Au₃Sn₄ (R3̄m)
functional: optB88-vdW
density of states N(E) averaged over approximately E_F ± 0.2 eV: 0.447 states/eV per atom

MoCu₃ (P6₃/mmc)
functional: TM
density of states N(E) averaged over approximately E_F ± 0.2 eV: 0.779 states/eV per atom

VReSe3Te (Pm), -3% biaxial strain in the (001) plane
functional: LDA
density of states N(E) averaged over approximately E_F ± 0.2 eV: 0.412 states/eV per atom

Hf₃SiC (Cmcm), -1.6% biaxial strain in the (001) plane
functional: mTASK
density of states N(E) averaged over approximately E_F ± 0.2 eV: 0.435 states/eV per atom

Hg₂SnGeSb₃P (P1)
functional: LDA
density of states N(E) averaged over approximately E_F ± 0.2 eV: 0.048 states/eV per atom

RuPtNiAl (F4̄3m)
functional: AM05
remark: doubtful: the average over energy may be far from the value at the Fermi level itself, and can even change the other way
density of states N(E) averaged over approximately E_F ± 0.2 eV: 1.467 states/eV per atom

Sc₄NbGa₃ (I4/mmm)
functional: SG4
density of states N(E) averaged over approximately E_F ± 0.2 eV: 1.066 states/eV per atom

ZrPdGa (P6₃/mmc)
functional: GGA-PBEsol
density of states N(E) averaged over approximately E_F ± 0.2 eV: 0.511 states/eV per atom
G_Hill: 55.46 GPa
polycrystalline Young's modulus (Hill): 147.6 GPa
single-crystal elastic constant C11: 271.9 GPa
single-crystal elastic constant C12: 111.5 GPa
single-crystal elastic constant C13: 101.9 GPa

AuPTe2 (Pm)
functional: PBEsol+D3(BJ)
density of states N(E) averaged over approximately E_F ± 0.2 eV: 0.368 states/eV per atom
mean Fermi speed: 5.158 10⁵ m/s

Mg₂ScMoO₆ (C2/m)
functional: AM05
density of states N(E) averaged over approximately E_F ± 0.2 eV: 0.284 states/eV per atom
spin polarization ratio near the Fermi energy: 76.46 %
largest local magnetic moment (spin contribution): 0.730 μ_B

MgIr₂Sn₂ (P4/nmm)
functional: HSE
remark: doubtful
density of states N(E) averaged over approximately E_F ± 0.2 eV: 0.238 states/eV per atom

Ti₂Cd (P6₃/mmc)
functional: r²SCAN+SOC
density of states N(E) averaged over approximately E_F ± 0.2 eV: 0.508 states/eV per atom
largest local magnetic moment (spin contribution): 1.090 μ_B
largest single-atom μ_orb (magnitude): 0.020 μ_B

TiCo₅ (F4̄3m), +1.5% biaxial strain in the (001) plane
functional: GGA-PBEsol
remark: doubtful
density of states N(E) averaged over approximately E_F ± 0.2 eV: 1.240 states/eV per atom
spin polarization ratio near the Fermi energy: -67.70 %
largest local magnetic moment (spin contribution): 1.667 μ_B
magneto-crystalline anisotropy energy per atom (positive values indicate an easy axis): -0.032 meV atom⁻¹
MAE density (easy axis if positive): -0.450 MJ/m³
orbital magnetic moment of the most magnetic element: 0.066 μ_B

Zr₅Ta (P6̄2m)
functional: HSE
density of states N(E) averaged over approximately E_F ± 0.2 eV: 0.966 states/eV per atom

TiNiZn₅ (P4/mmm), +2.4% biaxial strain in the (001) plane, other dimensions held
functional: MS1
density of states N(E) averaged over approximately E_F ± 0.2 eV: 0.439 states/eV per atom

Pb₃MgO (Pm3̄m)
functional: HSE
remark: doubtful
density of states N(E) averaged over approximately E_F ± 0.2 eV: 0.335 states/eV per atom

Ni₆CuAu (P2/m)
functional: GGA-PBEsol
density of states N(E) averaged over approximately E_F ± 0.2 eV: 1.484 states/eV per atom
spin polarization ratio near the Fermi energy: -73.78 %
largest local magnetic moment (spin contribution): 0.547 μ_B

A15 Mo3Al (Pm-3n)
functional: r²SCAN
remark: doubtful: the average over energy may be far from the value at the Fermi level itself, and can even change the other way
density of states N(E) averaged over approximately E_F ± 0.2 eV: 0.444 states/eV per atom

Os₆BSi₂ (P6̄2m)
functional: PBEsol+SOC
density of states N(E) averaged over approximately E_F ± 0.2 eV: 0.650 states/eV per atom

WAlGe (I4mm)
functional: HSE
density of states N(E) averaged over approximately E_F ± 0.2 eV: 0.342 states/eV per atom
mean Fermi speed: 4.990 10⁵ m/s
G_Hill: 122.0 GPa
polycrystalline Young's modulus (Hill): 300.7 GPa
single-crystal elastic constant C11: 268.8 GPa
single-crystal elastic constant C12: 188.1 GPa

TiPdNiAl (P-6m2), -1% biaxial strain in the (10-10) plane
functional: vdW-DF2
remark: doubtful: the differences between the cells may be largely numerical noise or rounding
density of states N(E) averaged over approximately E_F ± 0.2 eV: 0.784 states/eV per atom

FeI₄ (I4̄2m)
functional: LDA
density of states N(E) averaged over approximately E_F ± 0.2 eV: 0.822 states/eV per atom
spin polarization ratio near the Fermi energy: 48.84 %
largest local magnetic moment (spin contribution): 2.971 μ_B

MgVBr₆ (R3̄)
functional: GAM
density of states N(E) averaged over approximately E_F ± 0.2 eV: 0.634 states/eV per atom
spin polarization ratio near the Fermi energy: 99.79 %
largest local magnetic moment (spin contribution): 1.581 μ_B

germanium(II) sulfide (GeS) (Imm2)
functional: LDA
density of states N(E) averaged over approximately E_F ± 0.2 eV: 0.034 states/eV per atom

Sn₅Pb₃Si₂ (Imm2), -3% biaxial strain in the (010) plane
functional: GGA-PBEsol
density of states N(E) averaged over approximately E_F ± 0.2 eV: 0.184 states/eV per atom
average in-plane normal stress (+ tensile, − compressive): -1.985 GPa

Ca₂Zn₄AlGa₃ (C222), on the lattice of Ca2Zn4AlSn3
functional: r²SCAN
density of states N(E) averaged over approximately E_F ± 0.2 eV: 0.380 states/eV per atom

1T-hafnium(IV) telluride, +1.6% uniaxial strain along [11-20]
functional: LDA
density of states N(E) averaged over approximately E_F ± 0.2 eV: 0.310 states/eV per atom
mean Fermi speed: 5.424 10⁵ m/s
ΔE vs. the undeformed cell: 1.441 meV atom⁻¹
stress along the uniaxial loading direction (positive for tension): 1.185 GPa

ZrSc₃N₄ (Pm3̄m)
functional: GGA-PBEsol
density of states N(E) averaged over approximately E_F ± 0.2 eV: 0.141 states/eV per atom
G_Hill: 176.8 GPa
polycrystalline Young's modulus (Hill): 422.8 GPa
single-crystal elastic constant C11: 481.8 GPa
single-crystal elastic constant C12: 106.0 GPa
single-crystal elastic constant C44: 169.9 GPa

Ti4PAsSb2 (P2/m)
functional: r²SCAN
density of states N(E) averaged over approximately E_F ± 0.2 eV: 0.647 states/eV per atom

Pt₂Cu₃Al₅ (P4/mmm), +3.6% uniaxial strain along [110]
functional: MS2
density of states N(E) averaged over approximately E_F ± 0.2 eV: 0.274 states/eV per atom

MoRuAl (P6̄m2)
functional: HSE
density of states N(E) averaged over approximately E_F ± 0.2 eV: 0.420 states/eV per atom
mean Fermi speed: 7.329 10⁵ m/s

WSi₄C₅ (R3m)
functional: r²SCAN
density of states N(E) averaged over approximately E_F ± 0.2 eV: 0.166 states/eV per atom